formula  symmetry  method  result
Rh3Ti  Pm-3m, no. 221  AM05  DOS near EF (about ±0.2 eV) 0.931 states/eV per atom; ⟨vF⟩ 4.036 10⁵ m/s
Mo3V2  Fmmm, no. 69  GGA-PBEsol  DOS near EF (about ±0.4 eV) 0.641 states/eV per atom; maximum zone-centre vibrational frequency of the computational cell 306.6 cm-1